RuPoSe (space group Pca21) by HSE06 with spin-orbit coupling → overall single-axis fraction of the CBM spin texture (HSE06) 53 %, HSE06 VBM valley splitting 280 meV, direct–fundamental bandgap difference ΔEg in HSE06 with SOC 0.40 eV
BiRuIrTeSeS (space group P21) by HSE06 with spin-orbit coupling → overall single-axis fraction of the CBM spin texture (HSE06) 73 %, HSE06 VBM valley splitting 0.000 meV, direct–fundamental bandgap difference ΔEg in HSE06 with SOC 0.73 eV
BiRuIrTeSe2 (space group Pc) by HSE06 with spin-orbit coupling → overall single-axis fraction of the CBM spin texture (HSE06) 68 %, HSE06 VBM valley splitting 0.000 meV, direct–fundamental bandgap difference ΔEg in HSE06 with SOC 0.58 eV